Calculated properties

compound & space group & system & functional & remark & result \\
\hline
AuAg2 & Immm & Pd substituting for Au, 1 in 9 & SevenNet-l3i5 (machine-learned potential) & - & substitutional energy -0.1 eV \\
HfZrSbAs & P-6m2 & (11-20) surface, 3.9 Å film & DFT-HSE06 & - & calculated band gap 0.0 eV \\
tetragonal AgIn4Ni & P4/mmm & neutral Ni antisite on the Ag site (NiAg), 24-atom simulation cell & DFT-PBEsol & - & near-Fermi-level density of states (DOS, window half-width ≈ 0.4 eV) 0.427 states/eV per atom \\
orthorhombic Mn3RhTi4 & Pmmm & Cu at the Mn position (CuMn) (site 1 of 2), on 1 of 12 sublattice sites & DFT-r2SCAN & doubtful & near-Fermi-level density of states (DOS, window half-width ≈ 0.4 eV) 0.696 states/eV per atom; spin polarization near EF -52.29 %; total spin magnetic moment of the cell 4.005 μB; largest single-site spin moment (m_max) 1.562 μB \\
rock-salt InSe & Fm-3m & (001) surface, 8.7 Å film & r2SCAN+SOC & - & surface formation energy 0.3 J m⁻² \\
ErZn & - & (110) film, about 7 Å thick, with Y for the outermost Er & DFT-r2SCAN & - & near-Fermi-level density of states (DOS, window half-width ≈ 0.2 eV) 0.911 states/eV per atom; spin polarization near EF -8.92 %; largest single-site spin moment (m_max) 2.841 μB \\
tetragonal CaCrMnP2 & I-4m2 & Sr at the Ca position (SrCa), on 1 of 5 sublattice sites & DFT-PBEsol & - & length of lattice vector a 3.836 Å; unit cell dimension c 10.26 Å; doped-site bond distance d_avg, averaged over the 16 nearest neighbours 3.124 Å; change in average atomic volume 2.440 % \\
V2CSn MAX phase & P63/mmc & - & r2SCAN+D3(BJ)-ATM+SOC & doubtful: it includes the strain energy of another functional's geometry & E_f -0.4 eV per atom \\
monoclinic Hf3S4SeTe & Cm & - & HSE06+D3 & - & mean layer spacing 6.339 Å \\
IrPdSi2 & P21/m & - & DFT-PBEsol & - & cell volume per atom 14 Å³/atom \\
tetragonal Al4GaN2P3 & I-4m2 & - & DFT-r2SCAN & - & E_f -0.8 eV per atom \\
hexagonal Pt3W & P63/mmc & Ta at the W position (TaW), on 1 of 6 sublattice sites & DFT-PBEsol & - & substitutional energy -2.0 eV \\
trigonal CdCl6InRb & P312 & (11-20) face, thickness t = 13.3 Å & DFT-r2SCAN & - & electron affinity 3.9 eV \\
PdAg5 & Cmmm & (100) surface, 4.0 Å film & DFT-r2SCAN & - & surface formation energy 1.1 J m⁻² \\
rhombohedral CGe3Te4Y8 & R-3m & neutral Te vacancy (VTe) (site 1 of 2), 32-site supercell, all Δμ = 0 relative to the elemental phases & MACE-MPA-0 (machine-learned potential) & - & formation energy 2.9 eV \\
hexagonal Ni3W & P63/mmc & (0001) face, thickness t = 8.4 Å & DFT (LDA) & - & calculated band gap 0.0 eV \\
monoclinic As4Ga5InP2 & Pm & - & DFT-PBEsol & - & effective mass of electrons 0.04 m₀ \\
monoclinic PtTa5 & C2/m & (110) face, thickness t = 9.5 Å & BEEF-vdW & - & work function φ 3.9 eV \\
In8GaSn6 & R-3 & (10-11) surface, 13.6 Å film & DFT-HSE06 & doubtful: it includes the strain energy of another functional's geometry & surface formation energy 0.3 J m⁻² \\
triclinic Fe9O10 & P-1 & - & SCAN+rVV10 & not the ground state & near-Fermi-level density of states (DOS, window half-width ≈ 0.4 eV) 0.321 states/eV per atom; spin polarization near EF -99.93 %; largest single-site spin moment (m_max) 3.850 μB \\
monoclinic NbS3Te3W2 & Cm & N at the S position (NS) (site 2 of 3), on 1 of 9 sublattice sites & r2SCAN+rVV10 & - & near-Fermi-level density of states (DOS, window half-width ≈ 0.4 eV) 0.363 states/eV per atom \\
trigonal tricalcium dinitride & P-3m1 & (10-11) face, thickness t = 8.9 Å & MS2 & - & electron affinity 1.6 eV \\
K2ScRuO6 & Fm-3m & Ba substituting for K, 1 in 8 & DFT-HSE06 & - & near-Fermi-level density of states (DOS, window half-width ≈ 0.4 eV) 0.379 states/eV per atom \\
GaLiO6Si2 clinopyroxene & C2/c & (001) face, thickness t = 7.4 Å & DFT-HSE06 & - & calculated band gap 3.9 eV \\